DFT results

BS [Fmm2], on the lattice of BSe / r2SCAN+rVV10 / reflectance at 589 nm: 19.27 % / refractive index at 589 nm: 2.565 / extinction coefficient at 589 nm: 0.000 / refractive index at 193 nm: 3.632 / extinction coefficient at 193 nm: 2.805
SnCu6O8 [Fm-3m, #225], at p = 3 GPa / DFT (r2SCAN) / reflectance at 589 nm: 17.78 % / refractive index at 589 nm: 2.321 / extinction coefficient at 589 nm: 0.512 / refractive index at 193 nm: 1.618 / extinction coefficient at 193 nm: 1.189
GaVMgO4 [Imma, #74] / DFT (r2SCAN) / reflectance at 589 nm: 10.73 % / refractive index at 589 nm: 1.973 / extinction coefficient at 589 nm: 0.046 / refractive index at 193 nm: 2.383 / extinction coefficient at 193 nm: 0.983
2H-tungsten(IV) telluride [P63/mmc, #194], uniaxially strained by -1.5% along [11-20] / hybrid DFT (HSE06) / reflectance at 589 nm: 41.54 % / refractive index at 589 nm: 4.406 / extinction coefficient at 589 nm: 0.960 / refractive index at 193 nm: 1.618 / extinction coefficient at 193 nm: 2.507